Simulation summary

Task: estimate the a search for hops corrected in HSE06 (with a learned potential, which alone relaxed some or all structures) result for Mg<sub>3</sub>MoO<sub>6</sub> (space group R-3) (ion: Cu, by: interstitial, directions: 1) (remark: here with no correction for the supercell's size).
Answer: lowest barrier to long-range interstitial Cu migration with the HSE06 hybrid functional 0.597 eV

Q: What does r²SCAN give for the (11-20) surface of Mn3WO6 (space group R-3)?
A: The adsorption energy of CO at a cation site is -0.71 eV.

Task: estimate the HSE06 result for ZnBeSe2 (space group I-42d).
Answer: theoretical minimum direct band gap 3.60 eV, theoretical band gap in the presence of spin-orbit coupling 3.46 eV, density ρ 4.86 g/cm^3 and energy above the lowest-energy combination of other phases 13 meV atom⁻¹

Task: estimate the r2SCANh result for LuBi7Ge6O24 (space group R3).
Answer: theoretical minimum direct band gap 5.00 eV, theoretical band gap in the presence of spin-orbit coupling 4.49 eV, density ρ 7.12 g/cm^3 and energy above the lowest-energy combination of other phases 22 meV atom⁻¹

Task: estimate the r²SCAN result for the (010) HfPtZn<sub>2</sub> surface (space group Cmcm).
Answer: r2SCAN-calculated oxygen adsorption energy ΔE_O -0.95 eV, r2SCAN-calculated carbon adsorption energy ΔE_C 2.76 eV and carbon adsorption energy minus oxygen adsorption energy with the r2SCAN meta-GGA functional 3.709 eV

Task: estimate the r²SCAN result for Y5C (space group R-3m).
Answer: magnetization M 0.00 μ_B/atom

Q: What does r²SCAN give for LuRh7 (space group Fm-3m)?
A: The density ρ is 12.75 g/cm^3, the energy above the lowest-energy combination of other phases is -5 meV atom⁻¹, the atomisation energy per atom is 5.60 eV atom⁻¹ and the electronic density of states at the Fermi level N(E<sub>F</sub>) is 0.90 per eV per atom.

Q: What does r²SCAN give for SrMg2Au4 (space group I4/mmm)?
A: The average energy of a set of vacancies is 0.92 eV.

Q: What does r²SCAN give for BaWN3 (space group P21/c)?
A: The formation energy per atom is -0.79 eV atom⁻¹.

Task: estimate the PBEsol result for the (010) Ca<sub>3</sub>Ni<sub>2</sub>Ge<sub>3</sub> surface (space group Cmcm) (NSP calculation).
Answer: work function Φ 2.52 eV

Task: estimate the r²SCAN result for Sc5HfC4 (space group C2/m).
Answer: formation energy per atom -0.68 eV atom⁻¹

Q: What does r²SCAN give for SrSc<sub>8</sub>In<sub>23</sub> (space group P4/mmm)?
A: The magnetization M is 0.00 μ_B/atom.

Q: What does r2SCAN, quasi-harmonic to first order give for Ca2Rh3As3 (space group Immm)?
A: The average linear CTE at 300 K (r2SCAN) is 12.6 10⁻⁶/K, the r²SCAN mean coefficient of linear thermal expansion (CLTE) between 300 and 1000 K is 13.4 10⁻⁶/K, the r2SCAN-calculated mean Grüneisen constant at 300 K is 1.78 and the α<sub>V</sub> B<sub>T</sub> (300 K, r²SCAN) is 3.75 MPa/K.

Task: estimate the r²SCAN result for Cd<sub>3</sub>BeS<sub>4</sub> (space group I-42m).
Answer: splitting between the lowest and next conduction bands at the conduction band minimum 1.63 eV, closest approach in energy of the top valence band to the next lower band around the VBM 0.00 eV, hole effective mass in the lightest direction 0.83 mₑ, m<sub>h</sub>* along the heaviest direction 0.90 mₑ, energy separation between the VBM and the opposite-spin valence band edge 0.00 eV and energy separation between the highest and second-highest valence bands at the VBM k-point 0.00 eV

Q: What does derived from HSE06 and from a hydrogen-like model (on r2SCAN's band mass) give for B on Si's site in BeZnSi2As4 (space group I-4)?
A: The distance from the dopant's acceptor transition level to the nearer of the VBM and CBM is 0.05 eV.

Task: estimate the r²SCAN result for Sc<sub>2</sub>Ti<sub>3</sub>Ge<sub>4</sub> (space group P2<sub>1</sub>/c).
Answer: B<sub>0</sub> 112 GPa